First-principles data

Formula	Symmetry	System	Method	Remark	Energy of substitution [eV]
MnNiS4	-	P-on-S substitution (next to 1 Mn and 2 Ni) in a sheet, 1 in 24	r2SCAN	-	1.14
YCr2O6	#162	Ti-on-Cr substitution, 1 in 6	PBEsol	-	-3.23
Mg4AuSn	#166	Ga-on-Mg substitution (10-fold site), 1 in 16	LDA	doubtful: it includes the strain energy of another functional's geometry	0.11
CaF2-type CoSi2	-	Cr-on-Co substitution, 1 in 8	HSE06	-	2.75
Ni5GeSi	#123	Sn-on-Ge substitution, 1 in 4	optB88-vdW	doubtful: it includes the strain energy of another functional's geometry	0.69
BaMgAg2In	#119	Sr-on-Ba substitution, 1 in 5	r²SCAN+SOC	doubtful: it includes the strain energy of another functional's geometry	0.02
YB6	#221	Pb-on-Y substitution, 1 in 8	MS-PBEl	doubtful: it includes the strain energy of another functional's geometry	4.14
Fe13Ga3	#38	Cd-on-Ga substitution (next to 12 Fe and 2 Ga), 1 in 6	SOGGA	doubtful: it includes the strain energy of another functional's geometry	2.00
Ba2Ag4Zn3Ga	#21	Pt-on-Ag substitution (site 1 of 3), 1 in 12	SG4	doubtful: it includes the strain energy of another functional's geometry	-0.87
FeSi2	P4/mmm	Bi substituting for Si, 1 in 16	r²SCAN+rVV10	-	3.44
SrSc2O4	#63	Bi-on-Sc substitution, 1 in 12	PBEsol	-	6.60
La2Y2Ge2O	#139	Cl-on-O substitution, 1 in 5	r2SCAN	doubtful	4.76
Zn4S3Se	#186	Bi-on-Se substitution, 1 in 6	PET-OMat-S (machine-learned potential)	-	3.12
La3Co3Sb	#176	Bi-on-Sb substitution, 1 in 4	PET-OMat-S (machine-learned potential)	-	0.43
MnNi6Sb	#187	Ag-on-Ni substitution (site 2 of 2), 1 in 18	HSE06	not the ground state; doubtful: it includes the strain energy of another functional's geometry	0.92
A15 Cr3Si	-	Fe-on-Si substitution, 1 in 8	PBEsol	-	1.95
Ge5Si3C6	#8	Sb-on-Ge substitution (site 4 of 5), 1 in 15	SevenNet-l3i5 (machine-learned potential)	-	0.58
MgGeP2	#122	Y-on-Mg substitution, 1 in 8	PET-OMat-S+D3(BJ) (machine-learned potential)	-	-0.45
MgYAl	#157	Sn-on-Al substitution (next to 3 Mg and 6 Y), 1 in 9	PBEsol	-	-0.98
scheelite-type CaMoO4	#88	Sn-on-Ca substitution, 1 in 4	r²SCAN+rVV10	-	5.53
MgZnSeTe	#160	Bi-on-Se substitution, 1 in 16	HSE06	doubtful: it includes the strain energy of another functional's geometry	3.56
Ba3Au4Cu2	C2/m	Fe substituting for Cu, 1 in 6	HSE06	-	0.98
A15 V3Pd	-	Ir-on-vanadium substitution, 1 in 24	PET-OMat-S (machine-learned potential)	-	-0.73
ZrTaIr2	#123	Co-on-Ir substitution, 1 in 16	AM05	doubtful: it includes the strain energy of another functional's geometry	1.02
TiAu2	#139	Fe-on-Ti substitution, 1 in 9	r2SCAN	-	1.76
NbO-type WN	-	O-on-N substitution, 1 in 12	r2SCAN	-	-2.22
Sr2Rh4CuSb3	#21	Pt-on-Rh substitution (site 1 of 3), 1 in 12	MACE-MPA-0 (machine-learned potential)	-	0.01
ScRhCu4	#216	Lu-on-Sc substitution, 1 in 4	PET-OMAD-S (machine-learned potential)	-	0.40
ε-FeSi-type NiSi	-	Sn-on-Si substitution, 1 in 16	PET-OMat-S (machine-learned potential)	-	1.45
Ca2PbBr6	-	Cl-on-Br substitution (next to 1 Ca and 2 Pb) in a sheet, 1 in 18	r²SCAN+rVV10	doubtful: it includes the strain energy of another functional's geometry	-0.29
A15 Cr3Ir	-	Ru-on-Cr substitution, 1 in 24	MS-B86bl	doubtful: it includes the strain energy of another functional's geometry	0.07
Mg2SiO4	Cmc21	Bi substituting for Mg (4-fold site), 1 in 20	r²SCAN-L	doubtful: it includes the strain energy of another functional's geometry	7.40